## Sc₃Ni₂Ga in #123
PET-OMat-S (machine-learned potential) results
formation energy per atom: -0.5 eV per atom

## Ge (germanium) in #139
hybrid DFT (HSE06) results
DOS near EF (about ±0.4 eV): 0.452 states/eV per atom

## MgHg3STe3 in Amm2
PET-MAD-S 1.6 (machine-learned potential) results
G_Hill: 11.05 GPa
isotropic Young's modulus in the Voigt–Reuss–Hill (VRH) scheme: 30.37 GPa
highest Γ-point phonon frequency of the simulation cell: 267.4 cm^-1
polycrystalline Poisson's ratio ν (Hill average): 0.374
polycrystalline longitudinal sound velocity: 2.874 km s⁻¹
vt (polycrystal): 1.291 km s⁻¹

## AgVO₃ (silver vanadium trioxide) in #1, Zn_Ag (site 2 of 4), substituted fraction x = 1/8
vdW-DF-cx results
theoretical widest gap in the density of states around EF: 1.389 eV
theoretical highest occupied to lowest unoccupied eigenvalue gap: 0.152 eV

## Mg2Rh5CoB2 in P4/mbm
hybrid DFT (HSE06) results
DOS near EF (about ±0.4 eV): 0.253 states/eV per atom
spin polarization near EF: -5.76 %
largest local magnetic moment (spin contribution): 2.471 μ_B

## BaSrPt in F-43m, (110) surface, 10.5 Å film
SevenNet-l3i5+D3(BJ) (machine-learned potential) results
γ_surf: 0.4 J m-2

## HfTi₂N₃ in #129, C_N (next to 6 Ti), substituted fraction x = 1/24
DFT (PBEsol) results
DOS near EF (about ±0.4 eV): 0.373 states/eV per atom

## K₂Te₅ in #12, Br_Te (4-fold site), substituted fraction x = 1/20
DFT (PBEsol) results
remark: doubtful
energy of substitution: 0.0 eV

## Ge₄S₂SeTe in #160, Se_Te×, 32-atom supercell
r2SCANh results
theoretical widest gap in the density of states around EF: 0.718 eV
theoretical highest occupied to lowest unoccupied eigenvalue gap: 0.718 eV

## CoCu₈ in #139
r2SCAN+rVV10 results
net magnetic moment μ: 0.2 μB per atom

## (100)-oriented TaNi₂Al₅ surface in #139, 9.8 Å slab
DFT (r2SCAN) results
mean nearest-neighbour distance: 2.474 Å
separation of the film's two opposite outermost atomic planes: 8.104 Å
minimum nearest-neighbour distance: 2.324 Å

## Y₂O₃ (yttrium sesquioxide), (001) slab, approximately 13 Å thick, with Lu on the outermost Y sites
DFT (PBEsol) results
ionization potential (IP): 4.7 eV

## Ni₂Ru₂Co₄Si₃Ge in #6
hybrid DFT (HSE06) results
remark: doubtful
volume per atom: 12 Å3/atom

## Sc₄In₂AlN₇ in #12, Sc_In×, 42-atom supercell
r2SCAN+D3(BJ)-ATM results
theoretical widest gap in the density of states around EF: 1.314 eV
theoretical highest occupied to lowest unoccupied eigenvalue gap: 1.314 eV

## (110)-oriented Mg₃Au₄Zn surface in #123, 4.6 Å slab
vdW-DF2 results
remark: doubtful: it includes the strain energy of another functional's geometry
γ_surf: 0.5 J m-2

## Mg₆La₂Ge₃, (101̄0) slab, ca. 7 Å thick, in the ordered crystal's own setting
DFT (PBEsol) results
work function φ: 3.7 eV

## V2RhPt3 in Pmm2, (110) surface, 8.7 Å film
PET-OMat-S (machine-learned potential) results
γ_surf: 1.9 J m-2

## roquesite (copper indium disulfide), Ni_In, substituted fraction x = 1/10
hybrid DFT (HSE06) results
theoretical widest gap in the density of states around EF: 0.558 eV
theoretical highest occupied to lowest unoccupied eigenvalue gap: 0.558 eV
net spin magnetic moment per cell: 3 μ_B
largest local magnetic moment (spin contribution): 1.600 μ_B
expt.: undoped CuInS2 (chalcopyrite, I-42d): band gap = 1.5 eV

## (0001)-oriented NbIr₃ surface in #194, 8.9 Å slab
hybrid DFT (HSE06) results
work function φ: 5.5 eV

## SnGeSSe3 in P3m1, neutral S-on-Sn antisite (next to 3 S and 3 Se), 36-atom cell, from the pure elements
HSE06+D3(BJ) results
remark: doubtful: it includes the strain energy of another functional's geometry
E_f: 2.8 eV

## YCu₂Bi₂Te₂O₄ in #139, V_Bi×, 33-atom supercell
SOGGA results
DOS near EF (about ±0.4 eV): 0.391 states/eV per atom

## CaTi₂Ga₄ in #139
SCAN+rVV10 results
DOS near EF (about ±0.4 eV): 0.720 states/eV per atom

## Hf5ZrTi2N4 in P1, neutral Hf vacancy (site 4 of 4), 36-atom cell, from the pure elements
DFT (r2SCAN) results
E_f: 4.0 eV

## (100)-oriented VW₂GeSi₅ surface in #42, 4.5 Å slab
PBEsol+DMFT results
largest paramagnetic-state d-shell local moment at long times: 0.254 μ_B
instantaneous d-shell moment (maximum over sites): 1.842 μ_B
effective mass enhancement: 1.082